Calculated properties

Within r2SCAN+rVV10, rock salt ZnO with Mn on 25% of the cation sites (stress-free, one quasi-random Zn36Mn12O48 cell) is found to have a mean Bader charge of Zn of 1.32 e, a mean Bader charge of Mn of 1.48 e and a mean Bader charge of O of -1.36 e.

Within r2SCAN+rVV10, rock salt ZnO with Ga on 4.17% of the cation sites and compensating vacancies on 2.08% of the cation sites (stress-free, one quasi-random Zn45Ga2O48 cell) is found to have a mean Bader charge of Zn of 1.34 e, a mean Bader charge of Ga of 1.96 e and a mean Bader charge of O of -1.34 e.